| Crystal | Symmetry | System | Method | Result |
|---|---|---|---|---|
| CdAsP | #24 | - | HSE06 | theoretical E_gap 1.17 eV |
| YSc3O6 | #11 | (10-1) surface plane | r2SCAN | E_surf 1.49 J m⁻² |
| CsMoO2F3 | Imma | - | G0W0@r2SCAN, before the exciton | one-shot GW bandgap before subtracting the exciton binding energy 6.90 eV |
| Nb4O5 | Cmmm | (010) surface | r2SCAN | E_surf 0.69 J m⁻² |
| wurtz-stannite Cu2CdSiS4 | - | face: (1 1 0) | a search for surface states (r2SCAN) | theoretical total in-gap energy width of surface states 0.00 eV; theoretical extension of filled surface states into the gap from the valence band edge 0.00 eV; theoretical band gap narrowing due to unoccupied surface states 0.00 eV |
| Ga2Al4O8(O2) | #58 | - | HSE06 | theoretical E_gap 5.66 eV |
| Mn2Ti3O8 | C2/m | neutral O vacancy | r2SCAN | vacancy-induced change in total magnetic moment 0.25 μB |
| Ta7Nb8PtC16 | #2 | (01-3) surface plane | r2SCAN | work function Φ 3.87 eV |